Simulation summary

Within r²SCAN, cubic LaNiBi (No. 216) is found to have an average volume per atom of 25.1 Å3/atom. Within r²SCAN, triclinic Bi25O35(AsO4) (No. 1) is found to have an average volume per atom of 16.8 Å3/atom. tetragonal Ca2LaAg2 (No. 127) was studied in r²SCAN, where its average volume per atom equals 29.4 Å3/atom. monoclinic MnP2O7 (No. 14) was studied in r2SCAN+U, where its average volume per atom equals 11.9 Å3/atom.